Relaxed structures from a DFT study of CHOH adsorbed on Mo(110) precovered with 1.8 CH2CHCHCH2 per nm²

They can include metastable forms and reference structures, such as a clean host or a free molecule. Learned potentials proposed many of the starting structures, and made any amorphous part.

A slab (C9H14Mo64O), relaxed in rev-vdW-DF2 with the first 32 atoms held:
88
Lattice="10.9074 0 0 -3.6358 10.2836 0 0 0 22.5" pbc="T T F"
Mo 0 0 6
Mo 2.727 0 6
Mo 5.454 0 6
Mo 8.181 0 6
Mo -0.909 2.571 6
Mo 1.818 2.571 6
Mo 4.545 2.571 6
Mo 7.272 2.571 6
Mo -1.818 5.142 6
Mo 0.909 5.142 6
Mo 3.636 5.142 6
Mo 6.363 5.142 6
Mo -2.727 7.713 6
Mo 0 7.713 6
Mo 2.727 7.713 6
Mo 5.454 7.713 6
Mo 0.909 1.285 8.226
Mo 3.636 1.285 8.226
Mo 6.363 1.285 8.226
Mo 9.089 1.285 8.226
Mo 0 3.856 8.226
Mo 2.727 3.856 8.226
Mo 5.454 3.856 8.226
Mo 8.181 3.856 8.226
Mo -0.909 6.427 8.226
Mo 1.818 6.427 8.226
Mo 4.545 6.427 8.226
Mo 7.272 6.427 8.226
Mo -1.818 8.998 8.226
Mo 0.909 8.998 8.226
Mo 3.636 8.998 8.226
Mo 6.363 8.998 8.226
Mo 0.005 0.028 10.431
Mo 4.573 2.594 10.447
Mo -1.806 5.157 10.42
Mo 8.142 7.717 10.446
Mo 1.821 10.28 10.44
Mo 2.741 0.005 10.452
Mo -0.91 2.583 10.496
Mo 1.833 2.576 10.467
Mo 7.257 2.573 10.476
Mo 0.923 5.143 10.47
Mo 3.659 5.116 10.476
Mo 6.379 5.152 10.479
Mo -0.013 7.704 10.451
Mo 2.718 7.709 10.483
Mo 5.433 7.725 10.469
Mo 4.554 10.275 10.487
Mo -1.917 9.006 12.547
Mo 3.55 1.252 12.6
Mo 6.321 1.258 12.576
Mo 0.041 3.811 12.645
Mo 2.712 3.871 12.611
Mo 1.832 6.401 12.629
Mo 4.546 6.426 12.644
Mo 7.304 6.439 12.576
Mo -0.908 6.46 12.588
Mo 0.896 1.314 12.71
Mo 9.116 1.277 12.668
Mo 5.487 3.813 12.743
Mo 8.205 3.885 12.681
Mo 0.879 8.954 12.689
Mo 3.587 8.996 12.671
Mo 6.33 9.023 12.705
C 5.04 8.092 14.13
C 0.518 7.417 14.423
C -0.672 9.588 14.416
H -1.621 8.915 14.506
C 2.624 0.743 14.588
C 5.915 2.524 14.588
C 8.427 2.922 14.591
C 9.51 3.916 14.584
H -0.49 6.916 14.63
H 5.17 7.076 14.626
H 6.177 1.422 14.682
H 8.668 1.847 14.833
C 7.06 3.409 14.775
H -0.39 3.46 14.784
C 0.496 8.842 14.832
H 1.539 0.86 14.866
H 1.309 6.829 14.941
O 4.058 8.816 14.959
H 4.459 9.696 15.12
H 5.039 2.7 15.225
H -1.546 4.816 15.195
H 3.202 1.323 15.329
H 6.931 4.293 15.41
H 1.233 9.234 15.537

A slab (C9H14Mo64O), relaxed in rev-vdW-DF2 with the first 32 atoms held:
88
Lattice="10.9074 0 0 -3.6358 10.2836 0 0 0 22.5" pbc="T T F"
Mo 0 0 6
Mo 2.727 0 6
Mo 5.454 0 6
Mo 8.181 0 6
Mo -0.909 2.571 6
Mo 1.818 2.571 6
Mo 4.545 2.571 6
Mo 7.272 2.571 6
Mo -1.818 5.142 6
Mo 0.909 5.142 6
Mo 3.636 5.142 6
Mo 6.363 5.142 6
Mo -2.727 7.713 6
Mo 0 7.713 6
Mo 2.727 7.713 6
Mo 5.454 7.713 6
Mo 0.909 1.285 8.226
Mo 3.636 1.285 8.226
Mo 6.363 1.285 8.226
Mo 9.089 1.285 8.226
Mo 0 3.856 8.226
Mo 2.727 3.856 8.226
Mo 5.454 3.856 8.226
Mo 8.181 3.856 8.226
Mo -0.909 6.427 8.226
Mo 1.818 6.427 8.226
Mo 4.545 6.427 8.226
Mo 7.272 6.427 8.226
Mo -1.818 8.998 8.226
Mo 0.909 8.998 8.226
Mo 3.636 8.998 8.226
Mo 6.363 8.998 8.226
Mo 0.006 0.019 10.428
Mo 1.829 2.582 10.441
Mo -1.81 5.166 10.433
Mo 5.453 7.715 10.445
Mo 4.541 2.58 10.471
Mo 7.249 2.577 10.473
Mo 9.98 2.592 10.475
Mo 0.917 5.145 10.471
Mo 3.642 5.121 10.47
Mo 6.371 5.15 10.48
Mo -0.007 7.705 10.469
Mo 2.742 7.715 10.467
Mo 8.162 7.724 10.467
Mo -0.902 10.279 10.466
Mo 1.813 10.275 10.46
Mo 4.555 10.28 10.474
Mo 0.84 1.29 12.581
Mo 3.527 1.289 12.604
Mo 6.361 1.268 12.565
Mo 0.014 3.776 12.613
Mo 2.703 3.815 12.613
Mo 4.53 6.431 12.614
Mo -0.931 6.489 12.601
Mo 7.324 6.476 12.618
Mo -1.816 9.046 12.648
Mo 3.681 8.989 12.623
Mo 9.072 1.278 12.661
Mo 8.193 3.885 12.681
Mo 1.767 6.373 12.682
Mo 0.984 9.006 12.678
Mo 6.389 9.006 12.671
Mo 5.472 3.795 12.751
C 5.119 7.989 14.123
H 5.236 6.833 14.374
C -0.273 9.736 14.46
C 5.914 2.508 14.586
C 8.413 2.902 14.587
C 9.505 3.878 14.577
C 0.463 6.598 14.592
H 6.214 1.416 14.666
H -0.631 6.836 14.724
H 3.275 0.518 14.792
H 8.632 1.822 14.826
H -0.399 3.411 14.769
C 7.05 3.405 14.772
C 1.323 7.749 14.84
H -1.233 9.212 14.753
C 0.971 9.127 14.918
H 5.039 2.656 15.231
H -1.54 4.781 15.184
H 0.714 5.704 15.178
H 2.315 7.531 15.254
H 6.925 4.283 15.416
O 4.861 8.482 15.421
H 5.126 9.424 15.402
H 1.716 9.78 15.376

A slab (C9H14Mo64O), relaxed in rev-vdW-DF2 with the first 32 atoms held:
88
Lattice="10.9074 0 0 -3.6358 10.2836 0 0 0 22.5" pbc="T T F"
Mo 0 0 6
Mo 2.727 0 6
Mo 5.454 0 6
Mo 8.181 0 6
Mo -0.909 2.571 6
Mo 1.818 2.571 6
Mo 4.545 2.571 6
Mo 7.272 2.571 6
Mo -1.818 5.142 6
Mo 0.909 5.142 6
Mo 3.636 5.142 6
Mo 6.363 5.142 6
Mo -2.727 7.713 6
Mo 0 7.713 6
Mo 2.727 7.713 6
Mo 5.454 7.713 6
Mo 0.909 1.285 8.226
Mo 3.636 1.285 8.226
Mo 6.363 1.285 8.226
Mo 9.089 1.285 8.226
Mo 0 3.856 8.226
Mo 2.727 3.856 8.226
Mo 5.454 3.856 8.226
Mo 8.181 3.856 8.226
Mo -0.909 6.427 8.226
Mo 1.818 6.427 8.226
Mo 4.545 6.427 8.226
Mo 7.272 6.427 8.226
Mo -1.818 8.998 8.226
Mo 0.909 8.998 8.226
Mo 3.636 8.998 8.226
Mo 6.363 8.998 8.226
Mo 0.02 0.018 10.434
Mo 7.277 2.54 10.437
Mo 4.559 2.594 10.431
Mo 0.905 5.155 10.448
Mo 0.006 7.738 10.445
Mo 2.704 0.012 10.462
Mo 5.445 0.007 10.478
Mo 10.003 2.547 10.474
Mo 1.822 2.594 10.488
Mo 3.623 5.147 10.457
Mo 6.362 5.127 10.495
Mo 9.093 5.12 10.465
Mo 2.721 7.722 10.453
Mo 5.453 7.711 10.495
Mo 8.165 7.707 10.457
Mo 4.563 10.274 10.475
Mo 6.403 1.284 12.605
Mo 9.086 1.282 12.595
Mo 2.715 3.883 12.607
Mo 5.409 3.879 12.579
Mo 8.191 3.875 12.649
Mo 1.787 6.402 12.639
Mo 4.546 6.4 12.643
Mo -0.948 6.486 12.555
Mo -1.872 8.982 12.606
Mo 0.904 8.997 12.629
Mo 0.911 1.201 12.744
Mo 3.646 1.302 12.662
Mo 0.024 3.879 12.726
Mo 7.284 6.336 12.703
Mo 3.559 8.992 12.667
Mo 6.325 8.951 12.668
C 5.007 8.113 14.125
C -1.065 5.152 14.445
C 4.983 1.398 14.547
C 1.374 4.75 14.454
H -0.75 6.269 14.525
C 3.902 0.396 14.602
C 8.373 4.985 14.612
H 5.089 7.106 14.645
C -2.232 10.26 14.612
H 1.527 5.873 14.656
H -1.935 9.169 14.721
C 2.533 0.891 14.765
H 5.991 0.954 14.76
C 0.023 4.303 14.873
H 7.889 5.944 14.932
O 4.053 8.885 14.944
H 0.502 9.625 14.893
H 2.194 4.222 14.986
H 4.445 9.783 15.028
H 4.842 2.318 15.133
H 0.531 0.132 15.258
H 8.023 4.196 15.3
H 2.399 1.781 15.393
H -0.111 3.506 15.609

A slab (C9H14Mo64O), relaxed in rev-vdW-DF2 with the first 32 atoms held:
88
Lattice="10.9074 0 0 -3.6358 10.2836 0 0 0 22.5" pbc="T T F"
Mo 0 0 6
Mo 2.727 0 6
Mo 5.454 0 6
Mo 8.181 0 6
Mo -0.909 2.571 6
Mo 1.818 2.571 6
Mo 4.545 2.571 6
Mo 7.272 2.571 6
Mo -1.818 5.142 6
Mo 0.909 5.142 6
Mo 3.636 5.142 6
Mo 6.363 5.142 6
Mo -2.727 7.713 6
Mo 0 7.713 6
Mo 2.727 7.713 6
Mo 5.454 7.713 6
Mo 0.909 1.285 8.226
Mo 3.636 1.285 8.226
Mo 6.363 1.285 8.226
Mo 9.089 1.285 8.226
Mo 0 3.856 8.226
Mo 2.727 3.856 8.226
Mo 5.454 3.856 8.226
Mo 8.181 3.856 8.226
Mo -0.909 6.427 8.226
Mo 1.818 6.427 8.226
Mo 4.545 6.427 8.226
Mo 7.272 6.427 8.226
Mo -1.818 8.998 8.226
Mo 0.909 8.998 8.226
Mo 3.636 8.998 8.226
Mo 6.363 8.998 8.226
Mo -0.005 0.022 10.442
Mo 4.571 2.592 10.445
Mo -1.811 5.16 10.425
Mo 5.438 7.717 10.446
Mo 8.149 7.71 10.438
Mo 1.816 10.279 10.446
Mo 2.742 0.003 10.457
Mo -0.914 2.583 10.498
Mo 1.821 2.563 10.466
Mo 7.254 2.574 10.473
Mo 0.917 5.148 10.473
Mo 3.637 5.105 10.451
Mo 6.374 5.157 10.492
Mo -0.013 7.707 10.454
Mo 2.718 7.707 10.502
Mo 4.54 10.279 10.466
Mo -1.915 9.014 12.535
Mo 6.333 1.234 12.58
Mo 3.548 1.256 12.609
Mo 0.041 3.817 12.643
Mo 2.726 3.881 12.6
Mo 1.847 6.413 12.641
Mo 7.273 6.431 12.604
Mo -0.928 6.475 12.59
Mo 6.297 9.014 12.637
Mo 0.906 1.33 12.706
Mo 9.108 1.29 12.651
Mo 8.206 3.886 12.688
Mo 4.555 6.412 12.665
Mo 0.891 8.953 12.712
Mo 3.635 8.994 12.659
Mo 5.487 3.807 12.756
C 5.09 7.901 14.15
C 0.491 7.415 14.423
H 6.195 8.262 14.405
C -0.679 9.589 14.417
H -1.628 8.915 14.491
C 2.613 0.743 14.592
C 5.917 2.493 14.584
C 8.419 2.903 14.592
C 9.502 3.899 14.591
H -0.527 6.92 14.616
H 6.196 1.395 14.683
H 8.648 1.831 14.843
H -0.398 3.446 14.791
C 7.05 3.393 14.768
H 1.528 0.857 14.868
H 1.262 6.803 14.945
C 0.475 8.836 14.852
H 5.039 2.661 15.219
H -1.558 4.799 15.2
H 3.188 1.321 15.336
H 6.913 4.274 15.406
H 3.801 7.273 15.425
O 4.568 7.88 15.455
H 1.189 9.217 15.588

A slab (C9H14Mo64O), relaxed in rev-vdW-DF2 with the first 32 atoms held:
88
Lattice="10.9074 0 0 -3.6358 10.2836 0 0 0 22.5" pbc="T T F"
Mo 0 0 6
Mo 2.727 0 6
Mo 5.454 0 6
Mo 8.181 0 6
Mo -0.909 2.571 6
Mo 1.818 2.571 6
Mo 4.545 2.571 6
Mo 7.272 2.571 6
Mo -1.818 5.142 6
Mo 0.909 5.142 6
Mo 3.636 5.142 6
Mo 6.363 5.142 6
Mo -2.727 7.713 6
Mo 0 7.713 6
Mo 2.727 7.713 6
Mo 5.454 7.713 6
Mo 0.909 1.285 8.226
Mo 3.636 1.285 8.226
Mo 6.363 1.285 8.226
Mo 9.089 1.285 8.226
Mo 0 3.856 8.226
Mo 2.727 3.856 8.226
Mo 5.454 3.856 8.226
Mo 8.181 3.856 8.226
Mo -0.909 6.427 8.226
Mo 1.818 6.427 8.226
Mo 4.545 6.427 8.226
Mo 7.272 6.427 8.226
Mo -1.818 8.998 8.226
Mo 0.909 8.998 8.226
Mo 3.636 8.998 8.226
Mo 6.363 8.998 8.226
Mo 0.039 0.006 10.447
Mo 9.052 5.133 10.447
Mo -0.906 10.253 10.425
Mo 5.47 0.004 10.465
Mo -0.904 2.57 10.455
Mo 1.828 2.554 10.48
Mo 4.536 2.572 10.476
Mo 7.277 2.577 10.458
Mo 0.888 5.145 10.48
Mo 3.614 5.143 10.457
Mo 6.359 5.146 10.454
Mo -0.01 7.726 10.459
Mo 2.726 7.712 10.46
Mo 5.461 7.696 10.466
Mo 8.177 7.706 10.485
Mo 4.569 10.277 10.479
Mo 6.44 1.238 12.61
Mo 0.96 1.293 12.576
Mo 9.046 1.299 12.627
Mo 0.013 3.829 12.611
Mo 5.461 3.798 12.596
Mo 8.127 3.846 12.578
Mo 1.806 6.425 12.645
Mo 4.511 6.433 12.594
Mo 0.949 9.032 12.607
Mo 3.647 1.318 12.671
Mo 2.689 3.917 12.663
Mo -0.935 6.396 12.674
Mo 7.155 6.428 12.735
Mo -1.699 9.001 12.722
Mo 3.66 9.013 12.662
Mo 6.398 9.031 12.682
C 4.019 2.844 14.11
C 9.662 0.016 14.57
H 5.014 3.084 14.606
C -0.552 5.132 14.565
C 0.05 6.475 14.59
C 5.813 6.455 14.6
C -0.367 8.978 14.599
C 5.417 8.961 14.599
H 4.684 6.374 14.704
H 0.759 9.063 14.719
H 8.917 0.832 14.773
H 0.192 4.317 14.766
C -0.858 7.61 14.761
C 6.309 7.816 14.777
H 1.135 6.596 14.855
H 4.326 8.857 14.852
H 2.276 2.845 15.045
O 3.003 3.499 14.951
H 10.572 0.171 15.167
H -1.456 4.973 15.17
H 6.246 5.673 15.235
H -0.81 9.752 15.238
H -1.731 7.447 15.404
H 7.184 7.971 15.419
